We ran r2SCAN meta-GGA on cobalt metal [Fm-3m] (pure shear stress on the (111) plane in the [11-2] direction) (remark: past the first instability in PBEsol) and found that its τ_true at shear strain γ = 10.5% is 4.69 GPa, its τ_true at shear strain γ = 12.2% is 4.60 GPa and its τ_true at shear strain γ = 14% is 2.86 GPa. We ran GGA-PBEsol on osmium [P6_3/mmc] (pure shear stress on the (0001) plane in the [1-100] direction) and found that its τ_true at shear strain γ = 14% is 23.9 GPa. When Be [P63/mmc] (in shear on (0001) along [1-100], other stresses relaxed) is calculated with r2SCAN meta-GGA, the τ_true at shear strain γ = 14.9% is 17.0 GPa, the τ_true at shear strain γ = 15.8% is 16.1 GPa and the τ_true at shear strain γ = 17.5% is 11.9 GPa. When stannic oxide [P4_2/mnm] (rutile-type, (001)[010] shear, all other stress components relaxed) is calculated with RPBE, the τ_true at shear strain γ = 38.5% is 21.8 GPa. When ZnSe [F-43m] (in shear on (111) along [1-10], other stresses relaxed) is calculated with r2SCAN meta-GGA, the τ_true at shear strain γ = 21% is 3.89 GPa, the τ_true at shear strain γ = 24.5% is 4.26 GPa, the τ_true at shear strain γ = 28% is 4.55 GPa, the τ_true at shear strain γ = 31.5% is 4.81 GPa, the τ_true at shear strain γ = 35% is 5.01 GPa and the τ_true at shear strain γ = 38.5% is 5.12 GPa. We ran RPBE on gallium(III) arsenide [F-43m] (pure shear stress on the (111) plane in the [1-10] direction) and found that its τ_true at shear strain γ = 1.4% is 0.46 GPa, its τ_true at shear strain γ = 3.5% is 1.14 GPa, its τ_true at shear strain γ = 7% is 2.24 GPa, its τ_true at shear strain γ = 10.5% is 3.24 GPa, its τ_true at shear strain γ = 14% is 4.13 GPa and its τ_true at shear strain γ = 17.5% is 4.86 GPa. When PtAl2 [Fm-3m] (fluorite-type structure, in shear on (110) along [1-10], other stresses relaxed) is calculated with GGA-PBEsol, the τ_true at shear strain γ = 1.4% is 0.48 GPa, the τ_true at shear strain γ = 3.5% is 1.19 GPa, the τ_true at shear strain γ = 7% is 2.40 GPa and the τ_true at shear strain γ = 10.5% is 3.66 GPa. When nickel trialuminide [Pnma] (Fe3C type, c < a < b setting, sheared along [001] on (110) with all other stresses zero) is calculated with RPBE, the τ_true at shear strain γ = 13.1% is 6.92 GPa and the τ_true at shear strain γ = 13.6% is 6.93 GPa. We ran RPBE on TaAl3 [I4/mmm] (D022 structure, in shear on (001) along [010], other stresses relaxed) and found that its τ_true at shear strain γ = 1.4% is 1.40 GPa, its τ_true at shear strain γ = 3.5% is 3.46 GPa, its τ_true at shear strain γ = 7% is 6.71 GPa, its τ_true at shear strain γ = 10.5% is 9.58 GPa, its τ_true at shear strain γ = 14% is 11.9 GPa and its τ_true at shear strain γ = 17.5% is 13.6 GPa. We ran r2SCAN meta-GGA on ruthenium metal [Fm-3m] (pure shear stress on the (110) plane in the [1-10] direction) (remark: past the first instability in r2SCAN) and found that its τ_true at shear strain γ = 14% is 19.3 GPa, its τ_true at shear strain γ = 17.5% is 23.6 GPa, its τ_true at shear strain γ = 21% is 26.8 GPa, its τ_true at shear strain γ = 24.5% is 28.6 GPa, its τ_true at shear strain γ = 26.4% is 28.9 GPa and its τ_true at shear strain γ = 28% is 28.8 GPa. We ran GGA-PBEsol on InAs [F-43m] (in shear on (111) along [-1-12], other stresses relaxed) and found that its τ_true at shear strain γ = 1.4% is 0.30 GPa, its τ_true at shear strain γ = 3.5% is 0.77 GPa, its τ_true at shear strain γ = 7% is 1.61 GPa, its τ_true at shear strain γ = 10.5% is 2.51 GPa, its τ_true at shear strain γ = 14% is 3.39 GPa and its τ_true at shear strain γ = 17.5% is 4.24 GPa. When tungsten(IV) selenide [P6_3/mmc] (2H polytype, pure shear stress on the (10-10) plane in the [-12-10] direction) is calculated with r²SCAN+rVV10, the τ_true at shear strain γ = 21% is 10.3 GPa and the τ_true at shear strain γ = 24.5% is 9.95 GPa.